formula; symmetry; case; method; remark; result
α-aluminium oxide; R3̄c; Si–Ga complex (Si_Al–Ga_Al), energetically preferred configuration in each charge state; HSE; not checked against measurements; "formation energy relative to the unstrained crystal at -1.5% hydrostatic volume strain, charge -1, Fermi energy at the valence band edge 274 meV; formation energy relative to the unstrained crystal at +1.5% hydrostatic volume strain, charge -1, Fermi energy at the valence band edge -274 meV; ΔE_form (-2% biaxial strain, (001) plane, q = -1, EF at VBM) 663 meV; ΔE_form (+2% biaxial strain, (001) plane, q = -1, EF at VBM) -870 meV; change in defect formation energy at -1% strain under uniaxial stress along [100] for charge state -1, most favorable orientation, Fermi level at the VBM 109 meV; change in defect formation energy at +1% strain under uniaxial stress along [100] for charge state -1, most favorable orientation, Fermi level at the VBM -160 meV"
3C-silicon carbide; -; C–C complex (C_Si–C_Si), energetically preferred configuration in each charge state; HSE; "a charge isn't stable at this strain; not checked against measurements"; "formation energy relative to the unstrained crystal at -1.5% hydrostatic volume strain, charge +1, Fermi energy at the valence band edge -351 meV; formation energy shift for q = +1 at EF = EV under -2% in-plane biaxial strain on (001), energetically preferred orientation -606 meV"